Simulation summary

[r²SCAN+rVV10] (001)-oriented polar orthorhombic Hf0.5Zr0.5O2 (space group Pca2_1) between short-circuited (110)-oriented tungsten electrodes, 8 cation planes thick, ordered alloy, bcc W strained to fit the film, abrupt single-domain model, polarization counted from cubic fluorite, with Nb in place of the metal of the electrode's first plane at its top interface, polarized toward the top interface, planes counted from the interface that the polarization points away from (remark: not checked against measurements): mean net Bader charge on the cations of cation layer 1 = 2.43 e, mean net Bader charge on the cations of cation layer 2 = 2.67 e, mean net Bader charge on the cations of cation layer 3 = 2.67 e, mean net Bader charge on the cations of cation layer 4 = 2.67 e, mean net Bader charge on the cations of cation layer 5 = 2.67 e, mean net Bader charge on the cations of cation layer 6 = 2.67 e
[rev-vdW-DF2] subsurface interstitial H under the Mo(111) surface, the most weakly bound atom of an adsorbed layer of 15.5 H atoms/nm² (8 per cell), with the others left on the surface, most stable site up to 2.15 Å deep: vibrational wavenumber of H in the frozen host (lowest of its three modes) = 831 cm⁻¹, H local vibrational mode (LVM) frequency, middle of three, host frozen = 1078 cm⁻¹, H vibrational frequency (highest of three modes, frozen lattice) = 1455 cm⁻¹